compound & symmetry & case & functional & remark & result \\
\hline
gaseous Hf(NMe2)3(OEt) & - & - & PBE0-D3(BJ) & - & dipole moment of the molecule, μ 0.55 D; orbital energy of the HOMO -5.85 eV; theoretical ε_LUMO − ε_HOMO 5.55 eV; ZPE 822.6 kJ mol⁻¹; S°(298 K) 643 J/(mol K); strongest IR band position (harmonic) 2964 cm-1 \\
Hf₀.₅Zr₀.₅O₂:(La,Ta) in the polar Pca2₁ phase, on 12.5% and 12.5% of cation sites respectively & - & stress-free, one Hf₁₂Zr₁₂La₄Ta₄O₆₄ SQS, homogeneous ferroelectric reversal, oxygen shifting across the cation planes via the Pbcm phase & r²SCAN+rVV10 & the polar phase is strongly distorted & transition-state cell volume normalized per cation site 34.24 Å³; theoretical band gap (at the transition state) 3.73 eV \\
amorphous multicomponent oxide with In, Ga and Zn cations in a mole ratio of 1:3:2 & - & Zn atom (bonded to 4 O at 1.94 to 2.03 Å), pristine structure from quench run 5 & LAK on r²SCAN geometries & such values missed their lab check; a learned potential made the glass & C_Q(⁶⁷Zn) -14.1 MHz \\
MoO₂N* → MoON* + O* on the Mo/N-terminated β-Mo₂N(001) surface & - & - & harmonic transition-state theory on rev-vdW-DF2 & this method missed its lab check on barriers & log10 of the forward rate constant in s⁻¹ at 200 °C 1.3; log10 of the forward rate constant in s⁻¹ at 300 °C 3.3; log10 of the forward rate constant in s⁻¹ at 400 °C 4.8; log₁₀(k_−1/s⁻¹), reverse step, per site with θ = 1 for each reacting adsorbate, T = 300 °C 9.6 \\
clean (110) surface of tungsten & - & reaction HfCp(NMe2)3 → C11H22HfN3* + H* (by C-H scission; HfCp(NMe2)3 = (cyclopentadienyl)tris(dimethylamido)hafnium) at a full inhibitor layer of butanethiol (bound by BuSH → C4H9* + S* + ½ H2; 2.7 per nm²), A = 1.48 nm² per cell & rev-vdW-DF2//r²SCAN+rVV10 & not checked against measurements; the inhibitors move aside, over an unknown barrier & final-state energy with products adsorbed, relative to reactants at infinite separation -0.18 eV \\
monoclinic BaSb₂ & No. 11 & crystal structure from r2SCAN, cell edges b, a, c in order of increasing length & r2SCAN meta-GGA & without dispersion, so weakly bound layers or chains may lie too far apart; its Fermi surface is small, so slight doping could change this greatly & resistivity-mean free path product ρλ in the constant-λ approximation (from the orientationally averaged conductivity) 282 ×10⁻¹⁶ Ω m² \\
the gas-phase dissociative ionization e⁻ + AlMe2(NEtMe) → AlMe(NEtMe) + CH3⁺ + 2 e⁻ & - & - & B2GP-PLYP-D3(BJ)//ωB97X-D3(BJ) & not checked against measurements & thermodynamic threshold energy at 0 K 13.27 eV \\
Si(100)-(2×1), with one H on each dimer atom & - & etch step (*Si)2(*SiH)SiF + HF(g) → (*Si)2SiF2 + *SiH2 (HF breaking the Si-Si dimer bond; doped with P; P in place of a subsurface Si, two bonds from the site), 1.18 nm² cell & transition-state theory on rev-vdW-DF2//r²SCAN+rVV10 & r2SCAN+rVV10 missed its lab check on barriers; a state is metallic, and so sensitive to the k-mesh; for very heavy doping, and the dopant's effect is uncertain by about 0.1 eV & log10(r/s⁻¹) for barrier crossing per vacant site from the gas at 1 Torr and 25 °C -13.9; log10(r/s⁻¹) for barrier crossing per vacant site from the gas at 1 Torr and 250 °C -6.5; log10(r/s⁻¹) for barrier crossing per vacant site from the gas at 1 Torr and 600 °C -2.5; log10 of the rate constant in s⁻¹ for reaction from the adsorbed state at 25 °C -9.8; log10 of the rate constant in s⁻¹ for reaction from the adsorbed state at 250 °C -0.3; log10 of the rate constant in s⁻¹ for reaction from the adsorbed state at 600 °C 4.8 \\